Task: estimate the DFT-r2SCAN result for Lu2Au2Sn (space group P42/mnm).
Answer: absorptive part of the interband relative permittivity at 0.5 eV 70, absorptive part of the interband relative permittivity at 0.75 eV 55, absorptive part of the interband relative permittivity at 1 eV 54, absorptive part of the interband relative permittivity at 1.25 eV 37, absorptive part of the interband relative permittivity at 1.5 eV 30 and absorptive part of the interband relative permittivity at 2 eV 24

Task: estimate the DFT-r2SCAN result for ScNi2Pt (space group P4/mmm).
Answer: absorptive part of the interband relative permittivity at 3 eV 19 and absorptive part of the interband relative permittivity at 5 eV 7.1

Task: estimate the DFT-r2SCAN result for Pd6InSn (space group P4/mmm).
Answer: absorptive part of the interband relative permittivity at 0.5 eV 40, absorptive part of the interband relative permittivity at 0.75 eV 26, absorptive part of the interband relative permittivity at 1 eV 25, absorptive part of the interband relative permittivity at 1.25 eV 33, absorptive part of the interband relative permittivity at 1.5 eV 43 and absorptive part of the interband relative permittivity at 2 eV 30

Q: What does DFT-r2SCAN give for Y2VCoSi2C (space group Cm)?
A: The absorptive part of the interband relative permittivity at 3 eV is 14 and the absorptive part of the interband relative permittivity at 5 eV is 8.1.

Q: What does DFT-r2SCAN give for Sc5Ru3 (space group P63/mcm)?
A: The absorptive part of the interband relative permittivity at 3 eV is 23 and the absorptive part of the interband relative permittivity at 5 eV is 7.3.

Q: What does r²SCAN+rVV10 give for La4SbAs2Se (space group P2/m)?
A: The absorptive part of the interband relative permittivity at 3 eV is 7.9 and the absorptive part of the interband relative permittivity at 5 eV is 7.6.

Task: estimate the DFT-r2SCAN result for LaOs2Al2B (space group P4/mmm).
Answer: absorptive part of the interband relative permittivity at 0.5 eV 51, absorptive part of the interband relative permittivity at 0.75 eV 40, absorptive part of the interband relative permittivity at 1 eV 21, absorptive part of the interband relative permittivity at 1.25 eV 21, absorptive part of the interband relative permittivity at 1.5 eV 15 and absorptive part of the interband relative permittivity at 2 eV 13

Task: estimate the DFT-r2SCAN result for Rh2MnIn (space group Fm-3m).
Answer: absorptive part of the interband relative permittivity at 0.5 eV 54, absorptive part of the interband relative permittivity at 0.75 eV 41, absorptive part of the interband relative permittivity at 1 eV 33, absorptive part of the interband relative permittivity at 1.25 eV 33, absorptive part of the interband relative permittivity at 1.5 eV 27 and absorptive part of the interband relative permittivity at 2 eV 18

Q: What does DFT-r2SCAN give for CaMg4Au5 (space group P4/mmm)?
A: The absorptive part of the interband relative permittivity at 0.5 eV is 67, the absorptive part of the interband relative permittivity at 0.75 eV is 53, the absorptive part of the interband relative permittivity at 1 eV is 26, the absorptive part of the interband relative permittivity at 1.25 eV is 24, the absorptive part of the interband relative permittivity at 1.5 eV is 19 and the absorptive part of the interband relative permittivity at 2 eV is 14.

Q: What does DFT-r2SCAN give for Ca2Ni2Zn3 (space group C2/m)?
A: The absorptive part of the interband relative permittivity at 3 eV is 9.9 and the absorptive part of the interband relative permittivity at 5 eV is 4.0.

Task: estimate the DFT-r2SCAN result for Y2GeS (space group I41/amd).
Answer: absorptive part of the interband relative permittivity at 3 eV 8.6 and absorptive part of the interband relative permittivity at 5 eV 7.6

Task: estimate the DFT-r2SCAN result for HfTiNb2C4 (space group P2/m).
Answer: absorptive part of the interband relative permittivity at 3 eV 16 and absorptive part of the interband relative permittivity at 5 eV 11

Task: estimate the DFT-r2SCAN result for Mg2Ir2AgZn5 (space group P4/mbm).
Answer: absorptive part of the interband relative permittivity at 0.5 eV 99, absorptive part of the interband relative permittivity at 0.75 eV 67, absorptive part of the interband relative permittivity at 1 eV 59, absorptive part of the interband relative permittivity at 1.25 eV 34, absorptive part of the interband relative permittivity at 1.5 eV 21 and absorptive part of the interband relative permittivity at 2 eV 17

Q: What does DFT-r2SCAN give for Y2Zn12Ga5 (space group R-3m)?
A: The absorptive part of the interband relative permittivity at 0.5 eV is 139, the absorptive part of the interband relative permittivity at 0.75 eV is 88, the absorptive part of the interband relative permittivity at 1 eV is 62, the absorptive part of the interband relative permittivity at 1.25 eV is 50, the absorptive part of the interband relative permittivity at 1.5 eV is 44 and the absorptive part of the interband relative permittivity at 2 eV is 34.

Task: estimate the DFT-r2SCAN result for Mg8RuIr2 (space group Immm).
Answer: absorptive part of the interband relative permittivity at 3 eV 12 and absorptive part of the interband relative permittivity at 5 eV 4.2

Task: estimate the DFT-r2SCAN result for SrPdIn3 (space group I4mm).
Answer: absorptive part of the interband relative permittivity at 0.5 eV 33, absorptive part of the interband relative permittivity at 0.75 eV 32, absorptive part of the interband relative permittivity at 1 eV 30, absorptive part of the interband relative permittivity at 1.25 eV 29, absorptive part of the interband relative permittivity at 1.5 eV 26 and absorptive part of the interband relative permittivity at 2 eV 9.9

Q: What does DFT-r2SCAN give for SrLaAg2 (space group Amm2)?
A: The absorptive part of the interband relative permittivity at 3 eV is 5.7 and the absorptive part of the interband relative permittivity at 5 eV is 3.9.

Task: estimate the DFT-r2SCAN result for YHfAu4 (space group P4/mmm).
Answer: absorptive part of the interband relative permittivity at 0.5 eV 16, absorptive part of the interband relative permittivity at 0.75 eV 13, absorptive part of the interband relative permittivity at 1 eV 15, absorptive part of the interband relative permittivity at 1.25 eV 22, absorptive part of the interband relative permittivity at 1.5 eV 20 and absorptive part of the interband relative permittivity at 2 eV 21

Task: estimate the DFT-r2SCAN result for Mg5Pd3Zn (space group P63/mcm).
Answer: absorptive part of the interband relative permittivity at 3 eV 5.9 and absorptive part of the interband relative permittivity at 5 eV 3.9

Q: What does DFT-r2SCAN give for SrPd4Ga6 (space group P-6m2)?
A: The absorptive part of the interband relative permittivity at 3 eV is 8.2 and the absorptive part of the interband relative permittivity at 5 eV is 6.5.

Task: estimate the DFT-r2SCAN result for CrB2 (chromium diboride) (space group P63/mmc).
Answer: absorptive part of the interband relative permittivity at 3 eV 21 and absorptive part of the interband relative permittivity at 5 eV 9.6

Task: estimate the DFT-r2SCAN result for HfZr2NiAg2Al3 (space group Amm2).
Answer: absorptive part of the interband relative permittivity at 0.5 eV 60, absorptive part of the interband relative permittivity at 0.75 eV 56, absorptive part of the interband relative permittivity at 1 eV 51, absorptive part of the interband relative permittivity at 1.25 eV 32, absorptive part of the interband relative permittivity at 1.5 eV 24 and absorptive part of the interband relative permittivity at 2 eV 20

Task: estimate the DFT-r2SCAN result for CrMnIrGa (space group F-43m).
Answer: absorptive part of the interband relative permittivity at 0.5 eV 17, absorptive part of the interband relative permittivity at 0.75 eV 16, absorptive part of the interband relative permittivity at 1 eV 15, absorptive part of the interband relative permittivity at 1.25 eV 14, absorptive part of the interband relative permittivity at 1.5 eV 17 and absorptive part of the interband relative permittivity at 2 eV 23

Q: What does DFT-r2SCAN give for Ca2Pd6As2P3 (space group I4/mmm)?
A: The absorptive part of the interband relative permittivity at 3 eV is 7.1 and the absorptive part of the interband relative permittivity at 5 eV is 6.2.

Q: What does DFT-r2SCAN give for Cu7Ag (space group C2/m)?
A: The absorptive part of the interband relative permittivity at 0.5 eV is 9.1, the absorptive part of the interband relative permittivity at 0.75 eV is 2.3, the absorptive part of the interband relative permittivity at 1 eV is 0.90, the absorptive part of the interband relative permittivity at 1.25 eV is 0.44, the absorptive part of the interband relative permittivity at 1.5 eV is 0.32 and the absorptive part of the interband relative permittivity at 2 eV is 6.9.

Task: estimate the DFT-r2SCAN result for SrPdCuAs2 (space group P4/nmm).
Answer: absorptive part of the interband relative permittivity at 0.5 eV 84, absorptive part of the interband relative permittivity at 0.75 eV 51, absorptive part of the interband relative permittivity at 1 eV 34, absorptive part of the interband relative permittivity at 1.25 eV 15, absorptive part of the interband relative permittivity at 1.5 eV 8.8 and absorptive part of the interband relative permittivity at 2 eV 7.3

Task: estimate the DFT-r2SCAN result for LaHfRh (space group P4/nmm).
Answer: absorptive part of the interband relative permittivity at 0.5 eV 36, absorptive part of the interband relative permittivity at 0.75 eV 19, absorptive part of the interband relative permittivity at 1 eV 14, absorptive part of the interband relative permittivity at 1.25 eV 17, absorptive part of the interband relative permittivity at 1.5 eV 21 and absorptive part of the interband relative permittivity at 2 eV 17

Q: What does DFT-r2SCAN give for hafnium indium carbide MAX phase?
A: The absorptive part of the interband relative permittivity at 3 eV is 12 and the absorptive part of the interband relative permittivity at 5 eV is 9.1.

Task: estimate the DFT-r2SCAN result for tetragonal erbium disilicide.
Answer: absorptive part of the interband relative permittivity at 0.5 eV 68, absorptive part of the interband relative permittivity at 0.75 eV 65, absorptive part of the interband relative permittivity at 1 eV 61, absorptive part of the interband relative permittivity at 1.25 eV 36, absorptive part of the interband relative permittivity at 1.5 eV 31 and absorptive part of the interband relative permittivity at 2 eV 23

Task: estimate the DFT-r2SCAN result for NiPd3Ga2 (space group Ibam).
Answer: absorptive part of the interband relative permittivity at 0.5 eV 45, absorptive part of the interband relative permittivity at 0.75 eV 21, absorptive part of the interband relative permittivity at 1 eV 16, absorptive part of the interband relative permittivity at 1.25 eV 13, absorptive part of the interband relative permittivity at 1.5 eV 13 and absorptive part of the interband relative permittivity at 2 eV 17

Task: estimate the DFT-r2SCAN result for Zr3Cu2Zn (space group Fd-3m).
Answer: absorptive part of the interband relative permittivity at 0.5 eV 90, absorptive part of the interband relative permittivity at 0.75 eV 68, absorptive part of the interband relative permittivity at 1 eV 49, absorptive part of the interband relative permittivity at 1.25 eV 41, absorptive part of the interband relative permittivity at 1.5 eV 32 and absorptive part of the interband relative permittivity at 2 eV 24

Task: estimate the DFT-r2SCAN result for Ta2VW (space group Fm-3m).
Answer: absorptive part of the interband relative permittivity at 3 eV 18 and absorptive part of the interband relative permittivity at 5 eV 17